First-principles data

formula; space group; system; theory; net spin moment [Bohr magnetons per atom]
Fe₂Si; P3̄m1; -1% isotropic strain within the (0001) plane; r2SCAN; 0.68
Ti₂ReIr₂CoAl₂; P4̄m2; -; PBEsol; 0.01